Computed values

CsRb₂SiF₇ [P4/mbm] by r²SCAN -> highest polar longitudinal frequency 781 cm-1
Ga2S3 [I41md] by r2SCAN and r2SCAN+rVV10 -> highest polar longitudinal frequency 414 cm-1 [experiment: Ga2S3 (γ, F-43m): zone-centre LO phonon 10.8 THz (298 K, infrared reflectivity)]
KPrS₂ [R3̄m] by r2SCAN and r2SCAN+rVV10 -> highest polar longitudinal frequency 295 cm-1
AlPS₄ [I4̄] by r²SCAN -> highest polar longitudinal frequency 580 cm-1
CuSO₄ [Pnma] by r2SCAN and HSE06 -> highest polar longitudinal frequency 1294 cm-1
Ba₂InSbTe₅ [Pnma] by r2SCAN and r2SCAN+rVV10 -> highest polar longitudinal frequency 188 cm-1
InS [R3m] by r²SCAN -> highest polar longitudinal frequency 283 cm-1
BeSnAsP [Cc] by r²SCAN -> highest polar longitudinal frequency 575 cm-1
Ca₂BiNbO₆ [Cmc2₁] by r²SCAN -> highest polar longitudinal frequency 843 cm-1
Ce(HCO₂)₃ [R3m] by r2SCAN+U and HSE06 -> highest polar longitudinal frequency 3028 cm-1
hydroxylborite (Mg₃(BO₃)(OH)₃) by r²SCAN -> highest polar longitudinal frequency 3806 cm-1
YSc2N3 [P-3m1] by r²SCAN -> highest polar longitudinal frequency 625 cm-1
MnPdTeO₆ [P3̄1c] by r2SCAN+U and HSE06 -> highest polar longitudinal frequency 687 cm-1
MgSiAsP [I212121] by r²SCAN -> highest polar longitudinal frequency 492 cm-1
Ca₂Sb₂S₅ [P2₁/c] by r2SCAN and r2SCAN+rVV10 -> highest polar longitudinal frequency 355 cm-1
Sr₄CoSbO₈ [Cmmm] by r2SCAN+U and HSE06 (remark: has imaginary modes) -> highest polar longitudinal frequency 747 cm-1
TbVO₄ [I4₁/amd] by r²SCAN -> highest polar longitudinal frequency 968 cm-1
high-pressure orthorhombic FeP₄ by r²SCAN -> highest polar longitudinal frequency 527 cm-1
Sr6TeSe5 [C2/m] by r2SCAN and r2SCAN+rVV10 -> highest polar longitudinal frequency 201 cm-1
Ba2(O2)F6 [P-1] by r2SCAN and HSE06 -> highest polar longitudinal frequency 358 cm-1
MgCdO2 [R3m] by r²SCAN -> highest polar longitudinal frequency 651 cm-1
HgZnTe₂ [Pmn2₁] by r2SCAN and r2SCAN+rVV10 -> highest polar longitudinal frequency 193 cm-1
ZrS₃ [Cmcm] by r2SCAN and r2SCAN+rVV10 -> highest polar longitudinal frequency 533 cm-1
Sr7CaIr2O12 [R32] by PBEsol+U -> highest polar longitudinal frequency 569 cm-1
VO₂ [I4/m] by r2SCAN+U and HSE06 -> highest polar longitudinal frequency 849 cm-1
Sr2BiCrO6 [C2/m] by r2SCAN+U and HSE06 -> highest polar longitudinal frequency 699 cm-1
ZrPtGe [F4̄3m] by r²SCAN -> highest polar longitudinal frequency 225 cm-1
Y₂Cr₂O₇ [I4₁/a] by r2SCAN+U and HSE06 -> highest polar longitudinal frequency 748 cm-1
Na3As-type Na₃P by r²SCAN -> highest polar longitudinal frequency 275 cm-1
Ca₂MnTiO₆ [P2₁/c] by r2SCAN+U and HSE06 -> highest polar longitudinal frequency 801 cm-1
shortite Na₂Ca₂(CO₃)₃ by r²SCAN -> highest polar longitudinal frequency 1598 cm-1
rock-salt MgSe [Fm3̄m] by r²SCAN -> highest polar longitudinal frequency 314 cm-1